Computed values

With HSE06, we obtain for a (110)-oriented GaPt₂Zr₂Sb surface in I4̄2d (6.6 Å slab) a work function φ of 3.94 eV.
Calculations on a (100)-oriented Mo₃Hf₂Si₄ surface in P2₁/c (12.5 Å slab) with HSE06 (remark: doubtful: it includes the strain energy of another functional's geometry) yield a specific surface energy of 2.06 J/m².
With PBEsol, we obtain for the Sr_{La} defect (site 2 of 3) in La₂O₃ (lanthanum(III) oxide) in R3̄ (1 out of 12) a net spin magnetic moment per cell of 0.991 μB and a highest spin moment of any atom of 0.079 μB.
With HSE06, we obtain for the (100) surface of V2Ni3 in Cmcm (6.3 Å film) a theoretical E_g of 0.00 eV.
Calculations on a (101̄0)-oriented RuPdF₆ surface in R3̄ (7.2 Å slab) with optB88-vdW yield a net magnetic moment μ of 0.22 μB per atom.
With r2SCAN, we obtain for NiSrGe₂ in Cmcm an average volume per atom of 19.7 Å^3/atom.
With PBEsol+DMFT, we obtain for NbTe₄ (niobium tetratelluride) in C2/c a highest long-lived on-site d-electron moment in the paramagnetic (PM) phase of 0.062 μB and a max. instantaneous d moment of 1.734 μB.
Calculations on CrB₄ (chromium tetraboride) in Immm with r²SCAN-L yield a DOS within ~0.4 eV of E_F of 0.142 states/eV per atom.
With r2SCAN, we obtain for the O_{N} defect (site 3 of 4) in ZrHf₇N₈ in P1̄ (1 out of 16) a unit-cell parameter a of 3.206 angstrom, a unit cell dimension b of 7.170 angstrom, a length of lattice vector c of 8.491 angstrom, a mean distance between the dopant and its 6 nearest neighbours of 2.355 angstrom and a lattice volume change on a per-atom basis of 0.151 %.
Calculations on VNbY₂O₈ in I4̄m2 with HSE06 yield an average volume per atom of 13.9 Å^3/atom.
Calculations on Al₂Ni₂Ru₃Ti₃ in Amm2 with PBEsol (remark: without LO-TO splitting) yield a highest phonon wavenumber at q = 0 (without LO–TO splitting) of 378 1/cm.
Calculations on a (100)-oriented Sn₄CdTe₅ surface in I4/m (9.8 Å slab) with HSE06 yield a theoretical minimum direct energy gap of 0.964 eV.